Simulation summary

scalar-relativistic MP2 predicts that a single gas-phase pair of neutral Na and Si atoms (lowest-energy state found, with respect to the isolated atoms) (remark: not checked against measurements) has an E_int at R = 2.4 Å of -1.227 eV.

ωB97X-D3(BJ) gives the gas-phase reaction HCl + cyclo[OSiH2OSiH2] → HOSiH2OSiH2Cl (second reactant: a molecular model of a siloxane ring of two Si; surface modeled: silica) a reacting H-Cl bond length in reactant 1 of 1.28 angstrom, a Mayer bond order of the reacting H-Cl bond in the first reactant of 0.99, a second reactant's reacting Si–O bond length of 1.68 angstrom, a Mayer bond order (MBO) of the reactive Si–O bond in the second reactant of 1.06 and a Hirshfeld charge of the reacting Si atom in the second reactant of 0.5 e.